reaction Ru(Me-amd)2(CO)2* → Ru(CH3NC(CH3)NCH2)(Me-amd)(CO)2* + H* on Ru(10-15) precovered with 5.9 NH per nm², 1.69 nm² cell, Me-amd: N,N'-dimethylacetamidinate by RPBE//rev-vdW-DF2 (remark: the layer rearranges into a higher form than its reference, and a lower one may exist; the search may have missed a lower arrangement of the layer; the reactant is unbound in this method, so this means little) → forward activation barrier from the adsorbed reactant 0.65 eV
reaction Ir(Me-amd)(CO)2* → Ir(Me-amd)(CO)* + CO* on Ir(111) precovered with 1.9 Me-amd per nm², 1.61 nm² cell, Me-amd: N,N'-dimethylacetamidinate by RPBE//rev-vdW-DF2 (remark: the reactant is unbound in this method, so this means little) → forward activation barrier from the adsorbed reactant 0.09 eV
Si2H6* → SiH3SiH2* + H* step on Ni/Si-terminated NiSi(111) carrying 1.9 preadsorbed N,N'-dimethylacetamidinate (Me-amd) ligands per nm², 1.54 nm² cell, Me-amd: N,N'-dimethylacetamidinate by rev-vdW-DF2 (remark: this method missed its lab check on clean surfaces' barriers; an adsorbed state may be short-lived; the layer rearranges into a higher form than its reference, and a lower one may exist; the search may have missed a lower arrangement of the layer; getting through the layer probably has a higher barrier) → forward activation barrier from the adsorbed reactant 0.21 eV
reaction (Cp)* → cyclo[CCHCHCHCH]* + H* on Mo/Si-terminated tetragonal MoSi2(110) by optB88-vdW//rev-vdW-DF2 (remark: the same calculation in rev-vdW-DF2 missed its lab check) → forward activation barrier from the adsorbed reactant 0.95 eV